Computed values

Ni3Pt (Pmmn) by r2SCAN -> second-order elastic constant C11 365 GPa, second-order elastic constant C12 147 GPa, second-order elastic constant C13 140 GPa, second-order elastic constant C22 333 GPa, second-order elastic constant C23 162 GPa, second-order elastic constant C33 340 GPa
Ta4C2SbP (P-6m2) by r2SCAN -> worst-axis ρ0λ 13.6 ×10⁻¹⁶ Ω m²
Y2PdTe (Cmcm) by r2SCAN+rVV10 -> atomic volume 25.7 Å³/atom
C3H15Cl3MnNO3P (P21) by r2SCAN+rVV10 -> average QTAIM atomic volume of Cl 31.9 Å^3
C12H20Cl2N2OPt (P-1) by r2SCAN with spin–orbit coupling -> r²SCAN bandgap including SOC 2.93 eV
AcSCl (P21/c) by r2SCAN+rVV10 -> hole effective mass along the b axis 0.74 m0, m*h,∥c 1.1 m0
Y6P5 (C2/m) by r2SCAN -> atomic volume 24.5 Å³/atom
Fe4Pd5Cu (P4/mmm) by r2SCAN -> 450 nm reflectance 59 %, 550 nm reflectance 60 %, 633 nm reflectance 61 %, 650 nm reflectance 62 %
Ho3Cu3Sb4 (I-43d) by r2SCAN -> second-order elastic constant C11 161 GPa, second-order elastic constant C12 46.9 GPa, second-order elastic constant C44 55.6 GPa
C5H6BrNO4S (P21/c) by r2SCAN+rVV10 -> n-type DOS effective mass 9.1 m0, effective DOS Nc (T = 300 K) 6.9e+20 cm^-3, CB1–CB2 separation 0.00 eV, hole effective mass mp* 12 m0, mdh* 9.8 m0, effective valence band density of states (300 K) 7.7e+20 cm^-3
Sr3Cu2Ge3 (Cmcm) by r2SCAN -> average QTAIM atomic volume of Sr 20.2 Å^3, average QTAIM atomic volume of Cu 21.1 Å^3, average QTAIM atomic volume of Ge 31.3 Å^3
PdGa2Al (Cmcm) by r2SCAN -> wavelength at the reflectance minimum 690 nm, R at the reflectance dip 63 %
Na3Li3CrBr8 (C2/m) by r2SCAN+U+rVV10 shifted to the HSE06 gap -> refractive index at 589 nm in a direction 57° from the a axis 1.76, refractive index at 589 nm at 29° to the c axis 1.79, refractive index for 589 nm light polarised at an angle of 20° to the b-axis 1.79
C12H13BN8 (P21) by r2SCAN+rVV10 -> Vzz(B) 0.31 ×10²¹ V/m², η of the EFG at B 0.36, B quadrupolar coupling constant CQ (absolute value) 0.306 MHz, position of the highest-frequency peak in the boron NQR spectrum 0.156 MHz
C22H18CuEr2N2O18 (P-1) by r2SCAN+rVV10 -> second-order elastic constant C24 2.6 GPa, second-order elastic constant C25 4.1 GPa, second-order elastic constant C26 3.0 GPa, second-order elastic constant C34 2.5 GPa, second-order elastic constant C35 11.3 GPa, second-order elastic constant C36 3.1 GPa
Y3Co7Ni2 (R-3m) by r2SCAN -> yttrium 4d occupation number per atom 2.4, Y 4d-band center vs. EF (occupied states) -2.53 eV, cobalt 3d occupation number per atom 7.8, Co 3d-band center vs. EF (occupied states) -2.48 eV, nickel 3d occupation number per atom 8.8, Ni 3d-band center vs. EF (occupied states) -2.00 eV